Calculations on the reaction MoH2Cp2(g) + 10 O2(g) → Mo(s) + 10 CO2(g) + 6 H2(g) with rev-vdW-DF2 (remark: this method missed its lab check, putting depositions too far uphill) yield a reaction energy (electronic) of -40.46 eV, a Gibbs free energy of reaction at 200 °C and 1 bar partial pressure of each gas of -43.71 eV, a Gibbs free energy of reaction at 300 °C and 1 bar partial pressure of each gas of -44.26 eV and a Gibbs free energy of reaction at 400 °C and 1 bar partial pressure of each gas of -44.83 eV.
With r2SCAN+rVV10//rev-vdW-DF2, we obtain for the reaction Ni(EtCp)2(g) + 7/4 HCHO(g) → Ni(s) + 9/4 cyclo[C(CHCH3)CHCHCHCH](g) + 7/4 H2O(g) (remark: this method missed its lab check, putting depositions too far uphill) a reaction energy (electronic) of -0.17 eV, a Gibbs free energy of reaction at 200 °C and 1 bar partial pressure of each gas of -1.09 eV, a Gibbs free energy of reaction at 300 °C and 1 bar partial pressure of each gas of -1.27 eV and a Gibbs free energy of reaction at 400 °C and 1 bar partial pressure of each gas of -1.46 eV.
Calculations on the reaction Pt(MeCp)(CH3)3(g) + CH3CH(CH3)OH(g) → Pt(s) + cyclo[C(CH2)CHCHCHCH](g) + CH3C(CH3)O(g) + 3 CH4(g) with rev-vdW-DF2 (remark: this method missed its lab check, putting depositions too far uphill) yield a reaction energy (electronic) of -1.21 eV, a Gibbs free energy of reaction at 200 °C and 1 bar partial pressure of each gas of -3.36 eV, a Gibbs free energy of reaction at 300 °C and 1 bar partial pressure of each gas of -3.76 eV and a Gibbs free energy of reaction at 400 °C and 1 bar partial pressure of each gas of -4.15 eV.
With r2SCAN+rVV10//rev-vdW-DF2, we obtain for the reaction Rh(hfac)(CO)2(g) + 5/2 H2(g) → Rh(s) + 2 CF3CHO(g) + 2 CO(g) + CH4(g) (hfac: hexafluoroacetylacetonate) (remark: this method missed its lab check, putting depositions too far uphill) a reaction energy (electronic) of 1.07 eV, a Gibbs free energy of reaction at 200 °C and 1 bar partial pressure of each gas of -0.32 eV, a Gibbs free energy of reaction at 300 °C and 1 bar partial pressure of each gas of -0.64 eV and a Gibbs free energy of reaction at 400 °C and 1 bar partial pressure of each gas of -0.95 eV.